DFT results

W (110), bare, reaction Mo(CO)6 → Mo(CO)5* + CO* at a full inhibitor layer of butylphosphonic acid (bound by BuPO3H2 → PC4H10O3* + ½ H2; 5.4 per nm²), 1.48 nm² supercell, gas pressure 10 Pa by transition-state theory on r2SCAN+rVV10 (remark: not checked against measurements; a structure isn't fully relaxed; an inhibitor lifts off the surface, over an unknown barrier; from a constrained structure, not a true saddle; includes a rearrangement of the surface; the inhibitors move aside, over an unknown barrier; with estimated vibrations) => log10 of the pre-exponential factor for the reaction from the adsorbed state in s⁻¹ at 250 °C 10.0, log10 of the forward rate constant from the adsorbed state (s⁻¹) at 250 °C -41.4
a-SiO2 slab with 4.1 surface OH per nm², reaction O-[C3H9Si]* + InCp → O-In* + [C3H9Si]C5H5 (InCp = (cyclopentadienyl)indium) at a full inhibitor layer of (dimethylamino)trimethylsilane (bound by SiMe3(NMe2) + H* → SiC3H9* + C2H7N; 2.8 per nm²), less one molecule per cell,, 1.45 nm² supercell, gas pressure 10 Pa by transition-state theory on r2SCAN+rVV10 (remark: not checked against measurements; one patch of a glass that a learned potential made; the slab has a lower form; with estimated vibrations) => log10 of the pre-exponential factor for the reaction from the adsorbed state in s⁻¹ at 250 °C 12.8, log10 of the forward rate constant from the adsorbed state (s⁻¹) at 250 °C -11.8
H-covered Ru(0001) (1 ML, fcc sites), reaction MoO2Cl2 → MoOCl2* + O*, 1.01 nm² supercell, gas pressure 10 Pa by transition-state theory on r2SCAN+rVV10 (remark: this method missed its lab check on sticking probabilities; another reaction may be faster) => log10 of the pre-exponential factor for the reaction from the adsorbed state in s⁻¹ at 250 °C 11.5, log10 of the forward rate constant from the adsorbed state (s⁻¹) at 250 °C 2.5